Simulation summary

| Formula | Case | Method | Remark | Hf 4f7/2 XPS binding energy referred to the vacuum level of the surface before adsorption and calibrated to a single measured peak [eV] |
|---|---|---|---|---|
| fluorinated m-HfO2(-111) at a coverage of 18.3 F atoms nm⁻² | surface Hf atom (bonded to 4 F and 4 O; 2.2 Å below the adsorbate-free surface's top heavy atom) beside intact adsorbed Mo(CO)6, coverage 0.76 per nm² | HSE06 ΔSCF on r²SCAN+rVV10 geometries | its lab check passed, but had no case like this; the surface is metastable, as it has a lower form; its calibration, in a metal, may not carry over; a bond of the surface opens; less sure, as electrons probably drifted into a level that the hole pulls down; less sure for a transition metal in a compound | 24.88 |